zero-bias junction of FE HfO₂(001) (Pca2_1) with N-terminated NbN(111) on both sides, 8 cation planes thick, rock-salt NbN strained to fit the film, abrupt single-domain model, polarization counted from cubic fluorite; r²SCAN+rVV10 (remark: the same calculation in HSE06 missed its lab check; an electrode reconstructed); hole barrier (interface that the polarization points toward): 0.70 eV
zero-bias junction of FE Hf₀.₅Zr₀.₅O₂(001) (Pca2_1) with N-terminated MoN(0001) on both sides, 8 cation planes thick, ordered alloy, NiAs-type MoN strained to fit the film, abrupt single-domain model, polarization counted from cubic fluorite; PBEsol on r²SCAN+rVV10 geometries (remark: the same calculation in HSE06 missed its lab check; the electrode is strained by up to 8.1%; an electrode reconstructed); hole barrier (interface that the polarization points toward): 1.24 eV